At the transition-state theory on HSE06-D3(BJ)//r²SCAN+rVV10 level, the reaction O-Nb(OEt)4* + H2O → O-Nb(OH)(OEt)3* + EtOH (co-reactant's ligand exchange; following O-H* + Nb(OEt)5 → O-Nb(OEt)4* + EtOH; the grafted Nb is bonded to one O and one OH of the surface) on α-cristobalite SiO2(101) with 4.9 single silanols per nm² (1.63 nm² cell) (remark: r2SCAN+rVV10 missed its lab check on barriers; the products lie above the transition state) shows a log10 of the rate constant of crossing the barrier in s⁻¹ (from the adsorbed state, 100 °C) of 10.2, a log10 of the rate constant of crossing the barrier in s⁻¹ (from the adsorbed state, 200 °C) of 10.6, a log10 of the rate constant of crossing the barrier in s⁻¹ (from the adsorbed state, 300 °C) of 11.0 and a log10 of the rate constant of crossing the barrier in s⁻¹ (from the adsorbed state, 400 °C) of 11.2.